r2SCAN run on trigonal KLiIr₂Te₄ (P3̄m1, #164) finished: net magnetic moment = 0.00 μB per atom
G0W0@r2SCAN, before the exciton run on triclinic ScAl(SH)₂S₂ (P1, #1) finished: computed band gap by G0W0, before the exciton = 4.43 eV
r2SCAN+rVV10 run on cubic Cs₂RuBr₆ (Fm3̄m, #225) finished: formation energy = -1.22 eV per atom
r2SCAN run on tetragonal Fe₄Co₂NiIr (P4/mmm, #123) finished: formation energy = -0.14 eV per atom
HSE06 run on O3-sodium chromite finished: computed band gap = 4.91 eV
r2SCAN+rVV10 run on Mn2O3 (C2/c) finished: formation energy = -2.10 eV per atom [measured: Mn2O3 (cubic, Ia-3): formation enthalpy -959 kJ/mol, or -1.988 eV/atom]
r2SCAN+rVV10 run on trigonal LuMg₂AlTe₅ (P3̄m1, #164) finished: net magnetic moment = 0.00 μB per atom
r2SCAN run on monoclinic Tl₈Bi₂O₇ (P2, #3) finished: formation energy = -0.80 eV per atom
r2SCAN run on Cs2MgH4 (Pnma) finished: formation energy = -0.33 eV per atom
r2SCAN+U run on thortveitite-type nickel pyroarsenate finished: density = 4.93 g/cm³
r2SCAN+U run on CuFeOF3 (C2) finished: formation energy = -1.97 eV per atom
r2SCAN run on monoclinic Li₆O₃(O₂)₅ (Pm, #6) (remark: the magnetic order is undecided) finished: largest atomic moment = 0.49 μB, magnetisation = 0.38 T, size of the spin polarisation at Fermi level = 100 %, lead of parallel spins over the best other order = 1 meV per magnetic atom